rMGGAC run on orthorhombic ordered Cs0.5Rb0.5AuS0.5Se0.5 (No. 38) finished: calculated direct gap Eg,dir = 2.034 eV
ωB97X run on monoclinic C6H10O6 (No. 5), external pressure of 4 GPa finished: calculated direct gap Eg,dir = 11.40 eV